{"formula": "MgHfO3", "sg": "R3m", "case": "on the lattice of MgTiO3", "xc": "vdW-DF-cx", "hole mass (harmonic mean over directions) [m_e]": 1.520}
{"formula": "Sc2CuSiN4", "sg": "P-6m2", "xc": "LDA", "density of states within about 0.2 eV of the Fermi level [states/eV per atom]": 0.491}
{"formula": "NaCl-type LaSb", "case": "+1% biaxial strain in the (001) plane", "xc": "revPBE+D3(BJ)-ATM", "remark": "without LO-TO splitting", "highest zone-center phonon frequency [cm-1]": 132}
{"formula": "GeSi4", "sg": "C2", "experimental value": "Si0.8Ge0.2 (alloy, amorphous): optical gap = 1.62 eV (film, hydrogenated (a-Si1-xGex:H), glow discharge)", "xc": "HSE06@PBE", "calculated band gap [eV]": 1.09}